DFT results

* hafnium silicate (HfSiO4) (I4_1/amd), complex formed by an O vacancy and an Y atom occupying a Hf lattice site, charge 0, spin 1/2, about Cs symmetry, nucleus: O with 1 Si at 1.63 Å and 2 Hf at 2.11 to 2.31 Å, 3.29 Å from the atom with the most spin, mean of 2 alike: DFT-HSE06 (remark: this charge is never the stable one; the sign means little, as η is near 1) quadrupole coupling eQVzz/h of ¹⁷O -3.00 MHz, field-gradient asymmetry η 0.96
* a parallel bilayer of CdCl2 in AbC BcA stacking, sites lettered from the bottom, anions in capitals: HSE06 on r²SCAN+rVV10 geometries (remark: not checked against measurements) valence band maximum relative to the vacuum above (at Γ) -8.890 eV, share of the valence band maximum on layer 1 from the bottom 50 %, share of the valence band maximum on layer 2 from the bottom 50 %, conduction band minimum relative to the vacuum above (at Γ) -3.670 eV, share of the conduction band minimum on layer 1 from the bottom 50 %, share of the conduction band minimum on layer 2 from the bottom 50 %